First-principles data

| Formula | Symmetry | Theory | Theoretical band gap Eg [eV] |
|---|---|---|---|
| PRhSe | #61 | HSE06 | 1.53 |